According to HSE06+D3(BJ), Hf5C (R-3m, No. 166) has a ΔHf of -0.32 eV/atom.

According to DFT (r2SCAN), scheelite-type SrMoO4 (I41/a) (+1.5% biaxial strain in the (001) plane, other dimensions held) has a static εr of 9.6. In experiments on unstrained SrMoO4 (I41/a), the static permittivity is 9.49 (ceramic, microwave frequency).